Computed values

HfZrO4 (P21/c); DFT-LDA; shortest Hf–neighbor distance in the first coordination shell 2.060 Å; d<sub>max</sub> from Hf to its first coordination shell 2.068 Å
ordered Sn<sub>0.25</sub>Si<sub>0.75</sub> (P-4m2); DFT (PBE); bulk modulus 70 GPa
Cl<sub>2</sub>Cr (Pnn2), -2.4% biaxial strain in the (001) plane, other dimensions held; DFT (PBEsol); magnetic moment 0.00 μB/atom
HfO<sub>6</sub>Pb<sub>2</sub>Ta (Fm-3m); MACE-MPA-0 (machine-learned potential) (remark: without LO-TO splitting); ω<sub>max</sub>(Γ) 682 1/cm